First-principles data

## Ba2Se5TeZn [Cmc2_1, orthorhombic]
r2SCAN+rVV10 results
average Bader charge of Ba: 1.45 e
average Bader charge of Zn: 0.78 e
average Bader charge of Te: 0.92 e
average Bader charge of Se: -0.92 e

## MgPtSr [Pnma, orthorhombic]
r2SCAN meta-GGA results
average Bader charge of Sr: 1.30 e
average Bader charge of Mg: 1.39 e
average Bader charge of Pt: -2.69 e

## AsDyPd [Pnma, orthorhombic]
r2SCAN meta-GGA results
average Bader charge of Dy: 1.63 e
average Bader charge of Pd: -0.54 e
average Bader charge of As: -1.09 e

## Ca3Ge4In2 [C2/m, monoclinic]
r2SCAN meta-GGA results
average Bader charge of Ca: 1.38 e
average Bader charge of In: 0.10 e
average Bader charge of Ge: -1.09 e